According to r2SCAN, SeSn (space group P2$_{1}$/m, No. 11) (remark: The slope is steeper than 3 meV/K, far beyond any that we have tested, so it's doubtful; By 300 K the gap moves by over half of itself, which is too much for a theory of second order) has a Frohlich binding (hole) of 7 meV and a Frohlich binding (electron) of 11 meV. According to r2SCAN, beta-NaFeO2-type InLiS$_{2}$ has a Frohlich binding (hole) of 77 meV and a Frohlich binding (electron) of 38 meV. At the r2SCAN level, calciotantite (CaO$_{11}$Ta$_{4}$) shows a Frohlich binding (hole) of 350 meV and a Frohlich binding (electron) of 456 meV. At the r2SCAN level, bulk Janus 2H-MoSSe shows a Frohlich binding (hole) of 1 meV and a Frohlich binding (electron) of 1 meV.